LAK on r2SCAN geometries predicts that a Zn atom (bonded to 5 O; 3.57 Å from the defect) at an O vacancy holding one H (charge -1; as H on metal; the missing O was bonded to 2 In and 1 Zn; nearest metals In at 2.0 Å, In at 2.1 Å, Zn at 2.7 Å, Zn at 3.5 Å and In at 3.6 Å) in InGaZnO₄ in a low-density amorphous state at 5.53 g/cm³ (remark: such values missed their lab check; a learned potential made the glass; it may ionize in a larger cell; metals trap two of the electrons, and in HSE06 such forms are almost never as stable as charge +1) has a quadrupole coupling C_Q of ⁶⁷Zn of -17.8 MHz.